Computed values

| crystal | case | functional | result |
|---|---|---|---|
| the gas-phase oxidative addition Pt(CH3)2(cod) + Si2H6 → Pt(SiH3)2(CH3)2(cod) | cod: 1,5-cyclooctadiene | ωB97X-D3(BJ) | Hirshfeld charge on the Pt in the first reactant 0.36 e; Si-Si distance (reacting bond in the second reactant) 2.33 Å; Si-Si Mayer bond order (reacting bond in the second reactant) 0.95; Hirshfeld charge on the Si at the reaction site in the second reactant 0.2 e |
| gas-phase oxidative addition Pt(acac)2 + H2O → PtH(acac)2(OH) | acac: acetylacetonate | ωB97X-D3(BJ) | Hirshfeld charge on the Pt in the first reactant 0.34 e; O-H distance (reacting bond in the second reactant) 0.96 Å; O-H Mayer bond order (reacting bond in the second reactant) 1.00; Hirshfeld charge on the O in the second reactant -0.33 e |
| the gas-phase oxidative addition PtCl2(CO) + CH3CH2I → Pt(C2H5)Cl2I(CO) | - | ωB97X-D3(BJ) | Hirshfeld charge on the Pt in the first reactant 0.41 e; C-I distance (reacting bond in the second reactant) 2.13 Å; C-I Mayer bond order (reacting bond in the second reactant) 1.03; Hirshfeld charge on the C at the reaction site in the second reactant -0.08 e |
| gas-phase oxidative addition Pt(acac)2 + SiH4 → PtH(SiH3)(acac)2 | acac: acetylacetonate | ωB97X-D3(BJ) | Hirshfeld charge on the Pt in the first reactant 0.34 e; Si-H distance (reacting bond in the second reactant) 1.48 Å; Si-H Mayer bond order (reacting bond in the second reactant) 0.96; Hirshfeld charge on the Si in the second reactant 0.29 e |
| gas-phase oxidative addition of SiH4 to Pt(CH3)2(CO) to form PtH(SiH3)(CH3)2(CO) | - | ωB97X-D3(BJ) | Hirshfeld charge on the Pt in the first reactant 0.26 e; Si-H distance (reacting bond in the second reactant) 1.48 Å; Si-H Mayer bond order (reacting bond in the second reactant) 0.96; Hirshfeld charge on the Si in the second reactant 0.29 e |
| the gas-phase oxidative addition Pt(CH3)2 + SiH2Cl2 → Pt(SiH2Cl)(CH3)2Cl | - | ωB97X-D3(BJ) | Hirshfeld charge on the Pt in the first reactant 0.17 e; Si-Cl distance (reacting bond in the second reactant) 2.04 Å; Si-Cl Mayer bond order (reacting bond in the second reactant) 1.18; Hirshfeld charge on the Si in the second reactant 0.35 e |